Simulation summary

## reaction H2O2* → 2 OH* on Rh(111) precovered with 1.3 hfac per nm², 1.57 nm² cell, hfac: hexafluoroacetylacetonate
RPBE//rev-vdW-DF2 results
remark: any barrier to entering the layer is left out; the saddle is mainly another motion than the bond's breaking
transition-state energy referenced to the vapor-phase reactant: -0.20 eV